Calculated properties

HSE06 with r²SCAN's spin-orbit shift gives 1L-CdCl2/1L-HfSe3 a theoretical bandgap of HfSe3 of 1.05 eV and a theoretical bandgap of CdCl2 of 5.39 eV.
HSE06 with r²SCAN's spin-orbit shift gives 1L-MoS2/1L-CdI2 a theoretical bandgap of CdI2 of 3.12 eV and a theoretical bandgap of MoS2 of 2.07 eV.
HSE06 with r²SCAN's spin-orbit shift gives 1L-ZrSe2/1L-WTeSe a theoretical bandgap of WTeSe of 1.49 eV and a theoretical bandgap of ZrSe2 of 1.08 eV.
HSE06 with r²SCAN's spin-orbit shift gives 1L-WTeS/1L-PtSeS a theoretical bandgap of PtSeS of 2.11 eV and a theoretical bandgap of WTeS of 1.65 eV.
HSE06 with r²SCAN's spin-orbit shift gives HfNCl on PtTeSe a theoretical bandgap of PtTeSe of 1.13 eV and a theoretical bandgap of HfNCl of 3.37 eV.
HSE06 with r²SCAN's spin-orbit shift gives 1L-CaI2/1L-GeS a theoretical bandgap of GeS of 2.38 eV and a theoretical bandgap of CaI2 of 4.65 eV.
HSE06 with r²SCAN's spin-orbit shift gives SnSe2 on MoSi2N4 a theoretical bandgap of MoSi2N4 of 2.40 eV and a theoretical bandgap of SnSe2 of 1.45 eV.
HSE06 with r²SCAN's spin-orbit shift predicts that 1L-HfNI/1L-MoSSe has a theoretical bandgap of MoSSe of 1.94 eV and a theoretical bandgap of HfNI of 1.37 eV.
HSE06 with r²SCAN's spin-orbit shift gives CaFI on ZrSeS a theoretical bandgap of ZrSeS of 1.38 eV and a theoretical bandgap of CaFI of 5.25 eV.
HSE06 with r²SCAN's spin-orbit shift gives 1L-WS2/1L-PdSe2 a theoretical bandgap of PdSe2 of 2.25 eV and a theoretical bandgap of WS2 of 2.04 eV.
HSE06 with r²SCAN's spin-orbit shift predicts that 1L-ZrSeS/1L-PtSe2 has a theoretical bandgap of PtSe2 of 1.74 eV and a theoretical bandgap of ZrSeS of 1.38 eV.
HSE06 with r²SCAN's spin-orbit shift predicts that 1L-LaOI/1L-In2Se3-oct has a theoretical bandgap of In2Se3-oct of 1.50 eV and a theoretical bandgap of LaOI of 4.50 eV.